Simulation summary

Fe₂CoPt₃ (space group P2/m, monoclinic) by WC => calculated energy gap 0.00 eV
Sc₂Ir₃Ga (space group R-3m, rhombohedral) by HISS => calculated energy gap 0.00 eV